{"compound": "Cs1 Li1 O1 S1", "space_group": "P3m1", "method": "DFT-PBEsol", "mean atomic volume [Å³/atom]": 24.6}
{"compound": "gold(I) iodide", "system": "2D sheet", "method": "DFT-PBE", "conduction band minimum below the vacuum level [eV]": 2.92}
{"compound": "intermetallic Ti6Fe7Ga8Al8", "space_group": "Fm-3m", "method": "DFT-PBE", "largest atomic spin magnetic moment [μ_B]": 1.720}
{"compound": "MnCoNi6", "space_group": "R-3m", "method": "DFT-r2SCAN", "remark": "doubtful: it includes the strain energy of another functional's geometry", "formation energy per atom [eV/atom]": 0.01}
{"compound": "TiO2(B)", "space_group": "C2/m", "system": "+2% uniaxial strain along [010]", "method": "DFT-PBE", "distance from Ti to its farthest first-shell neighbor [Å]": 2.146, "mean strain normal to the load axis [%]": -0.595}
{"compound": "Ti2V2Si3Ge", "space_group": "Pmm2", "method": "rSCAN", "remark": "doubtful: it includes the strain energy of another functional's geometry", "formation energy per atom [eV/atom]": -0.36}
{"compound": "PdNi3Ge4 (palladium nickel germanide)", "space_group": "Pm", "system": "uniaxially strained by -3% along [100]", "method": "DFT-PBEsol", "mean atomic volume [Å³/atom]": 13.7}
{"compound": "indium phosphide", "measured": "Poisson's ratio 0.36, microindentation hardness 5.3 GPa, longitudinal speed of sound 4.99 km/s, transverse speed of sound 3.1 km/s, Debye temperature 321 K (zincblende, 300 K)", "method": "DFT (LDA)", "VRH Poisson's ratio": 0.295, "Vickers hardness (empirical model) [GPa]": 5.121, "speed of sound (longitudinal, polycrystalline) [km s⁻¹]": 4.885, "polycrystalline transverse sound velocity [km s⁻¹]": 2.636, "Debye temperature from elastic constants [K]": 300.4}